Within DFT (PBEsol), S2TeZn3 (P3m1) (remark: doubtful: the gap is so narrow that the bands may be inverted) is found to have a harmonic average of the effective mass of holes over crystal directions of 0.215 m0.

Within LAK, Hg2SnGeP4 (I-4) is found to have a harmonic average of the effective mass of holes over crystal directions of 0.117 m0.